{"compound": "La2IrAu", "space_group": "P2_1/m", "method": "DFT-r2SCAN", "reflectivity for light of wavelength 450 nm [%]": 51, "reflectivity for light of wavelength 550 nm [%]": 47, "reflectivity for light of wavelength 633 nm [%]": 46, "reflectivity for light of wavelength 650 nm [%]": 46}
{"compound": "Mg2ZnAl2", "space_group": "P4/mbm", "method": "DFT-r2SCAN", "reflectivity for light of wavelength 450 nm [%]": 78, "reflectivity for light of wavelength 550 nm [%]": 78, "reflectivity for light of wavelength 633 nm [%]": 77, "reflectivity for light of wavelength 650 nm [%]": 76}
{"compound": "Ca3Au7Si4", "space_group": "Imm2", "method": "DFT-r2SCAN", "reflectivity for light of wavelength 450 nm [%]": 53, "reflectivity for light of wavelength 550 nm [%]": 50, "reflectivity for light of wavelength 633 nm [%]": 55, "reflectivity for light of wavelength 650 nm [%]": 56}
{"compound": "Mg2CuAg", "space_group": "P4/mmm", "method": "DFT-r2SCAN", "reflectivity for light of wavelength 450 nm [%]": 82, "reflectivity for light of wavelength 550 nm [%]": 79, "reflectivity for light of wavelength 633 nm [%]": 72, "reflectivity for light of wavelength 650 nm [%]": 71}
{"compound": "Mg3Rh2Pt", "space_group": "Cmmm", "method": "DFT-r2SCAN", "reflectivity for light of wavelength 450 nm [%]": 56, "reflectivity for light of wavelength 550 nm [%]": 61, "reflectivity for light of wavelength 633 nm [%]": 63, "reflectivity for light of wavelength 650 nm [%]": 63}
{"compound": "Y2AgZn3", "space_group": "Fmmm", "method": "DFT-r2SCAN", "reflectivity for light of wavelength 450 nm [%]": 36, "reflectivity for light of wavelength 550 nm [%]": 61, "reflectivity for light of wavelength 633 nm [%]": 69, "reflectivity for light of wavelength 650 nm [%]": 69}
{"compound": "SrPt2Al", "space_group": "Pnma", "method": "DFT-r2SCAN", "reflectivity for light of wavelength 450 nm [%]": 57, "reflectivity for light of wavelength 550 nm [%]": 56, "reflectivity for light of wavelength 633 nm [%]": 56, "reflectivity for light of wavelength 650 nm [%]": 56}
{"compound": "TaFeCo", "space_group": "Imma", "method": "DFT-r2SCAN", "reflectivity for light of wavelength 450 nm [%]": 57, "reflectivity for light of wavelength 550 nm [%]": 57, "reflectivity for light of wavelength 633 nm [%]": 60, "reflectivity for light of wavelength 650 nm [%]": 61}
{"compound": "Sc2PdGe2", "space_group": "P4/mbm", "method": "DFT-r2SCAN", "reflectivity for light of wavelength 450 nm [%]": 49, "reflectivity for light of wavelength 550 nm [%]": 46, "reflectivity for light of wavelength 633 nm [%]": 46, "reflectivity for light of wavelength 650 nm [%]": 47}
{"compound": "SrYPt4Si4", "space_group": "P4mm", "method": "DFT-r2SCAN", "reflectivity for light of wavelength 450 nm [%]": 33, "reflectivity for light of wavelength 550 nm [%]": 52, "reflectivity for light of wavelength 633 nm [%]": 57, "reflectivity for light of wavelength 650 nm [%]": 59}
{"compound": "Ba3LaTe4", "space_group": "Cmmm", "method": "r²SCAN+rVV10", "reflectivity for light of wavelength 450 nm [%]": 25, "reflectivity for light of wavelength 550 nm [%]": 17, "reflectivity for light of wavelength 633 nm [%]": 13, "reflectivity for light of wavelength 650 nm [%]": 13}
{"compound": "Cu5Ag", "space_group": "Cmmm", "method": "DFT-r2SCAN", "reflectivity for light of wavelength 450 nm [%]": 57, "reflectivity for light of wavelength 550 nm [%]": 67, "reflectivity for light of wavelength 633 nm [%]": 72, "reflectivity for light of wavelength 650 nm [%]": 75}